- MnVCl<sub>4</sub>I<sub>2</sub> [#12]: HSE06 total magnetic moment per atom 0.75 μB per atom